DFT results

Compound	Space group	Functional	Formation energy from the elements [eV/atom]
Li3MnH6	P21/c	r²SCAN	-0.27
Cd2Cr3RhTe8	C2/c	r²SCAN	-0.47
hexagonal LiCaAs	P6₃/mmc	r2SCAN+rVV10	-1.21
rhombohedral Hf₂CoAl₃	R3̄m	r²SCAN	-0.51
Mn2ScNbO6	R3	r2SCAN+U	-2.87
tetragonal YOI	P4/nmm	r²SCAN	-3.01
monoclinic Be₅(BF₄)₂F₈	C2	r²SCAN	-3.31
triclinic Rb₁₃Fe₄O₁₇	P1	r2SCAN+U	-1.45